Simulation summary

Calculations on Nb2RhPt (space group P4/mmm) with r2SCAN yield a field gradient's asymmetry (Nb) of 0.43, a field gradient Vzz (Pt) of -3.79 ×10²¹ V/m² and a field gradient's asymmetry (Pt) of 0.00.